Formula & Symmetry & System & Functional & Remark & Result & lab value \\
\hline
GaAlTe$_3$ & Pmm2 & 2/2 SL & PBE0 & - & calculated band gap 2.58 eV & - \\
TaMoN & P4/nmm & - & PBEsol+DMFT & - & largest long-lived d-shell local moment in the paramagnetic state 0.008 μB; largest unscreened (instantaneous) d-shell local moment 1.709 μB; quasiparticle mass enhancement 1.052 & - \\
SnCdPb$_2$S$_4$ & P2/m & - & DFT-r2SCAN & - & ρ 6.576 g/cm³; avg. NN distance r$_{NN}$ 2.853 Å; cell length a 7.091 Å; cell parameter along the b axis 4.097 Å; cell length c 7.134 Å; lattice angle β of the conventional cell 109.5 deg & - \\
Sn$_2$Ir$_2$Mg & Pmmn & - & DFT-r2SCAN & - & density of states N(E) averaged over approximately E$_F$ ± 0.4 eV 0.374 states/eV per atom & - \\
Ta4WRu3 & P4/mmm & - & BLYP+SOC & - & density of states N(E) averaged over approximately E$_F$ ± 0.4 eV 0.911 states/eV per atom & - \\
Al$_2$AuAg & Pm & 1/1 SL & MACE-MPA-0 (machine-learned potential) & - & shear modulus (VRH average) 30.02 GPa; Young's modulus (Voigt–Reuss–Hill average) 81.06 GPa; highest Γ-point phonon frequency of the simulation cell 305.1 1/cm; Hill-averaged Poisson ratio 0.350; aggregate compressional wave velocity V$_P$ 3.903 km/s; polycrystalline shear wave velocity 1.875 km/s & - \\
ordered ZnS$_{0.5}$Te$_{0.25}$Se$_{0.25}$ & P222$_1$ & 2/2 SL & DFT-HSE06 & - & volume per atom 22.8 Å^3/atom & - \\
CoNi3S4 & P-43m & - & r²SCAN+rVV10 & - & volume per atom 16.1 Å^3/atom & - \\
ScSbIn2O6 & R3 & 1 + 1 superlattice & DFT-r2SCAN & - & ρ 6.241 g/cm³; avg. NN distance r$_{NN}$ 2.149 Å; cell length a 5.604 Å; cell length c 14.45 Å; avg. distance from Sb to its 3 NNs 2.281 Å; avg. distance from Sc to its 3 NNs 2.155 Å & - \\
BiCdSrH & P4/nmm & - & PET-OMAD-S (machine-learned potential) & - & elastic tensor component C$_{44}$ 20.07 GPa; highest Γ-point phonon frequency of the simulation cell 728.3 1/cm; Hill-averaged Poisson ratio 0.284; aggregate compressional wave velocity V$_P$ 2.879 km/s; polycrystalline shear wave velocity 1.582 km/s; elastic Debye temperature θ$_D$ 184.7 K & - \\
PtPdB & Pmn2$_1$ & 1/1 SL & DFT (LDA) & - & density of states N(E) averaged over approximately E$_F$ ± 0.4 eV 0.275 states/eV per atom & - \\
ordered CuAl$_{0.5}$Ga$_{0.5}$O$_2$ & P$\bar{3}$m1 & 1/1 SL & MACE-MPA-0 (machine-learned potential) & - & bulk elastic modulus 151 GPa & - \\
CuUP$_2$ & P4/nmm & - & DFT-PBEsol & - & ρ 9.489 g/cm³; avg. NN distance r$_{NN}$ 2.547 Å; cell length a 3.685 Å; cell length c 9.369 Å; avg. distance from Cu to its 4 NNs 2.390 Å & CuUP2 (tetragonal): density 9.01 g/cm³ \\
Sn$_2$Ta$_2$La & I4/mmm & - & DFT-PBEsol & - & density of states N(E) averaged over approximately E$_F$ ± 0.4 eV 0.438 states/eV per atom & - \\
CoTiSi & Pnma & - & DFT-HSE06 & - & density of states N(E) averaged over approximately E$_F$ ± 0.4 eV 0.471 states/eV per atom & - \\
Pd$_2$Ni$_2$Si & Cmmm & 1/1 SL & LAK & - & optical reflectance for 589 nm light 57.23 %; refractive index n (λ = 589 nm) 2.582; extinction coefficient at 589 nm 3.364; refractive index n (λ = 193 nm) 1.274; extinction coefficient at 193 nm 1.711 & - \\
PbSnSb$_2$O$_4$ICl & Amm2 & 1/1 SL & DFT (LDA) & - & m$_h$* (harmonic average over directions) 1.597 mₑ & - \\
ordered Hf$_2$OsAl$_{1.5}$In$_{1.5}$ & P$\bar{6}$m2 & 1/1 SL & PET-OMAD-S (machine-learned potential) & - & bulk elastic modulus 142 GPa & - \\
IrCoTa & Pmma & 2/2 SL & DFT-r2SCAN & - & density of states N(E) averaged over approximately E$_F$ ± 0.4 eV 0.586 states/eV per atom & - \\
ordered SrAl$_{0.5}$In$_{0.5}$Bi$_2$ & P4/mmm & 1/1 SL & PET-MAD-S 1.6 (machine-learned potential) & - & shear modulus (VRH average) 11.61 GPa; Young's modulus (Voigt–Reuss–Hill average) 31.65 GPa; elastic tensor component C$_{11}$ 56.61 GPa; elastic tensor component C$_{12}$ 28.70 GPa; elastic tensor component C$_{13}$ 30.41 GPa; elastic tensor component C$_{33}$ 53.40 GPa & - \\
zinc-blende cobalt mononitride & - & - & DFT-r2SCAN & - & cell length a 4.220 Å; ρ 6.448 g/cm³; avg. NN distance r$_{NN}$ 1.827 Å; avg. distance from Co to its 4 NNs 1.827 Å & a = 4.297 Å (zincblende) \\
Cs6TeSe5 & P31m & - & DFT-PBEsol & - & enthalpy of formation -0.94 eV per atom & - \\
Gd4BiSbO4 & Pmmn & 2 + 2 superlattice & DFT-PBEsol & - & enthalpy of formation -2.73 eV per atom & - \\
Ag$_2$AsPSe$_2$ & P2$_1$/m & 1/1 SL & DFT-PBEsol & doubtful: the average over energy may be far from the value at the Fermi level itself, and can even change the other way & density of states N(E) averaged over approximately E$_F$ ± 0.4 eV 0.154 states/eV per atom & - \\
AgTi$_2$Zr$_2$ & Cmmm & 1/1 SL & DFT-r2SCAN & - & volume per atom 19.6 Å^3/atom & - \\
Ga$_3$P$_2$As & I$\bar{4}$m2 & - & DFT-PBEsol & - & CBM effective mass 0.10 mₑ & - \\
Pt$_3$Ti$_2$ & Cmcm & - & r²SCAN-L & - & density of states N(E) averaged over approximately E$_F$ ± 0.4 eV 0.670 states/eV per atom & - \\
ordered Zr$_{0.5}$Ti$_{0.5}$SeS & Cm & 1/1 SL & r²SCAN+D3(BJ) & - & ρ 4.474 g/cm³; avg. NN distance r$_{NN}$ 2.500 Å; cell length a 13.42 Å; cell parameter along the b axis 3.607 Å; cell length c 6.248 Å; lattice angle β of the conventional cell 117.6 deg & - \\
Cu2AlGaS4 & P2221 & 2 + 2 superlattice & DFT-PBEsol & - & optical absorption threshold at 10 per micron 2.256 eV; optical reflectance for 589 nm light 29.09 %; refractive index n (λ = 589 nm) 3.327; extinction coefficient at 589 nm 0.207; refractive index n (λ = 193 nm) 2.646; extinction coefficient at 193 nm 1.896 & - \\
MgP2 & I4122 & - & DFT-PBEsol & - & calculated band gap 1.20 eV & - \\
4H-tin(IV) sulfide & - & - & MVS & - & CBM effective mass 0.44 mₑ & - \\
Y3PAs2 & I4/mmm & - & MS1 & - & density of states N(E) averaged over approximately E$_F$ ± 0.4 eV 0.089 states/eV per atom & - \\